Simulation summary

rev-vdW-DF2 gives WSe2 (P-6m2, #187) an effective mass of electrons of 0.51 m_0.
r2SCAN+rVV10 predicts that ScGa2YN4 (Pmm2, #25) has an effective mass of electrons of 0.26 m_0.
r2SCAN predicts that NaBaP (F-43m) has an effective mass of electrons of 0.26 m_0.
PBEsol predicts that NiO (R-3m) (+0.75% uniaxial strain along [1-100]) (remark: doubtful) has an effective mass of electrons of 0.90 m_0.
PBEsol predicts that AgGaTe2 (I-42d, #122) (under uniaxial strain of +0.5% in the [110] direction) (remark: doubtful: the gap is so narrow that the bands may be inverted) has an effective mass of electrons of 0.03 m_0.
r2SCAN+D3(BJ) gives C3H5I5NNb (Pna21, #33) (remark: doubtful) an effective mass of electrons of 3.74 m_0.
r2SCAN predicts that CaInAsSe (R3m) has an effective mass of electrons of 0.07 m_0.
WC predicts that Y2InGaC2O2 (P3m1, #156) has an effective mass of electrons of 0.65 m_0.
rVV10 gives C22H14N2 (P21/c, #14) (P = 1 GPa) an effective mass of electrons of 1.32 m_0.
HSE06 gives wolframite-type GaTaO4 (P2/c) an effective mass of electrons of 0.85 m_0.
optPBE-vdW predicts that K2LiSb (Cmcm) has an effective mass of electrons of 0.16 m_0.
AM05 gives CsCuF6 (R-3, #148) (biaxial ε_∥ = +0.5%, (10-10) plane) an effective mass of electrons of 3.64 m_0.